DFT results

Formula  Symmetry  Theory  Density [g/cm³]  Energy above competing phases [meV/atom]  Cohesive energy [eV/atom]
CsTh$_2$AsP$_2$  P$\bar{3}$m1  r2SCAN+rVV10  6.49  39  5.28